DFT results

4H-CSi in P63mc, Os_Si center, 4H polytype, charge +1, spin 1/2, on the quasi-cubic site of Si, about Cs symmetry, nucleus: Si with 4 C at 1.87 to 1.91 Å, 3.09 Å from the atom with the most spin, mean of 2 alike
functional: PBEsol on HSE06 geometries
local spin population from Voronoi analysis: 0.019 electrons

reaction Ir(EtCp)(chd)* + O* → Ir(cyclo[CH2CHCHCHCHCH])(EtCp)* + OH* on Ir(100), chd: 1,3-cyclohexadiene
functional: rev-vdW-DF2
remark: a lower path, on which other bonds change too, may exist
carbon-hydrogen distance in the activated complex (bond being broken): 1.45 angstrom
H-O separation at the saddle point for the nascent bond: 1.15 angstrom
TS imaginary mode frequency with a frozen slab (absolute value): 1177 cm^-1
net Bader charge of the adsorbate at the transition state: -0.17 e
zero-point energy correction to the forward activation energy: -0.18 eV